Calculated properties

According to HSE, an O–vacancy defect pair (ON–VGa) in wurtzite GaN (P63mc) (charge 0, spin 1, about Cs symmetry, nucleus: Ga with 4 N at 1.88 to 1.99 Å, 4.68 Å from the atom with the most spin) (remark: the ground state is unsure) has a ⁶⁹Ga quadrupole coupling constant of -24.4 MHz, a quadrupole asymmetry parameter of 0.09, a ∫(ρ↑ − ρ↓) dV over the atom's Voronoi cell of 0.001 electrons, a s-projected spin magnetization within the atom's PAW sphere of -0.001 electrons and a d-orbital spin population in the atom's PAW sphere of 0.002 electrons. According to PBEsol on HSE06 geometries, a Co dopant on a Ga site (CoGa) in beta-Ga2O3 (charge -1, spin 3/2, on the Ga site with 6 O at a mean 2.00 Å, about Cs symmetry, nucleus: Ga with 6 O at 1.89 to 2.12 Å, 3.02 Å from the atom with the most spin, mean of 2 alike) has a ⁶⁹Ga quadrupole coupling constant of -6.71 MHz and a ∫(ρ↑ − ρ↓) dV over the atom's Voronoi cell of -0.001 electrons.